First-principles data

DFT-r2SCAN run on monoclinic Y3Au4Ge2 (C2/m, #12) finished: electrons per atom (filled shells, Ge 4p) = 3.4, band centre from the Fermi level (filled shells, Ge 4p) = -2.95 eV
r²SCAN+rVV10 run on monoclinic KCd2SbBr8 (P2/m, #10) finished: electrons per atom (filled shells, Sb 5p) = 2.1, electrons per atom (filled shells, Br 4p) = 5.5, band centre from the valence band top (filled shells, Br 4p) = -1.73 eV
DFT-r2SCAN run on orthorhombic La3Ga2Sn3 (Cmcm, #63) finished: electrons per atom (filled shells, Ga 4p) = 1.9, band centre from the Fermi level (filled shells, Ga 4p) = -2.30 eV, electrons per atom (filled shells, Sn 5s) = 1.3, band centre from the Fermi level (filled shells, Sn 5s) = -7.22 eV, electrons per atom (filled shells, Sn 5p) = 2.6, band centre from the Fermi level (filled shells, Sn 5p) = -2.39 eV
r²SCAN+rVV10 run on Tl2ZnSnS4 (I-42m) finished: electrons per atom (filled shells, Tl 6s) = 1.8, band centre from the valence band top (filled shells, Tl 6s) = -4.40 eV, electrons per atom (filled shells, Tl 6p) = 1.0, electrons per atom (filled shells, Zn 3d) = 10, band centre from the valence band top (filled shells, Zn 3d) = -6.41 eV, electrons per atom (filled shells, Sn 5s) = 1.2
r²SCAN+rVV10 run on triclinic C20H30MnN16O4S2 (P-1, #2) finished: electrons per atom (filled shells, N 2p) = 3.0, band centre from the valence band top (filled shells, N 2p) = -5.60 eV, electrons per atom (filled shells, H 1s) = 0.7, band centre from the valence band top (filled shells, H 1s) = -6.99 eV, electrons per atom (filled shells, S 3p) = 4.3, band centre from the valence band top (filled shells, S 3p) = -2.79 eV
DFT-r2SCAN run on monoclinic ordered RuSb1.5P0.5 (Pm, #6) finished: electrons per atom (filled shells, P 3p) = 3.4, band centre from the valence band top (filled shells, P 3p) = -3.58 eV
r²SCAN+rVV10 run on monoclinic PdSnS3 (C2/m, #12) finished: electrons per atom (filled shells, Pd 4d) = 8.9, band centre from the valence band top (filled shells, Pd 4d) = -2.32 eV, electrons per atom (filled shells, Sn 5s) = 1.2, band centre from the valence band top (filled shells, Sn 5s) = -8.49 eV, electrons per atom (filled shells, Sn 5p) = 2.0, electrons per atom (filled shells, S 3p) = 4.5
r²SCAN+rVV10 run on monoclinic AgW2O2F9 (P2/c, #13) finished: electrons per atom (filled shells, F 2p) = 5.5, band centre from the valence band top (filled shells, F 2p) = -3.87 eV
r²SCAN+rVV10 run on rhombohedral Lu2CBr2 (R-3m, #166) finished: electrons per atom (filled shells, Lu 5d) = 1.9, electrons per atom (filled shells, Lu 4f) = 14, band centre from the valence band top (filled shells, Lu 4f) = -3.57 eV, electrons per atom (filled shells, C 2p) = 3.5, band centre from the valence band top (filled shells, C 2p) = -0.91 eV, electrons per atom (filled shells, Br 4p) = 5.3
DFT-r2SCAN run on triclinic NbV3Mo6 (P-1, #2) finished: electrons per atom (filled shells, Nb 4d) = 4.3, band centre from the Fermi level (filled shells, Nb 4d) = -2.14 eV, electrons per atom (filled shells, V 3d) = 3.9, band centre from the Fermi level (filled shells, V 3d) = -1.55 eV, electrons per atom (filled shells, Mo 4d) = 5.2, band centre from the Fermi level (filled shells, Mo 4d) = -2.50 eV
DFT-r2SCAN run on tetragonal Co3NiAl4 (P4/mmm, #123) finished: electrons per atom (filled shells, Co 3d) = 8.1, band centre from the Fermi level (filled shells, Co 3d) = -2.00 eV, electrons per atom (filled shells, Ni 3d) = 9.0, band centre from the Fermi level (filled shells, Ni 3d) = -2.54 eV, electrons per atom (filled shells, Al 3p) = 2.3, band centre from the Fermi level (filled shells, Al 3p) = -4.45 eV
DFT-r2SCAN run on tetragonal CaAg2Ge2 (I4/mmm, #139) finished: electrons per atom (filled shells, Ag 4d) = 9.8, band centre from the Fermi level (filled shells, Ag 4d) = -5.12 eV, electrons per atom (filled shells, Ge 4s) = 1.5, band centre from the Fermi level (filled shells, Ge 4s) = -8.76 eV, electrons per atom (filled shells, Ge 4p) = 3.5, band centre from the Fermi level (filled shells, Ge 4p) = -2.83 eV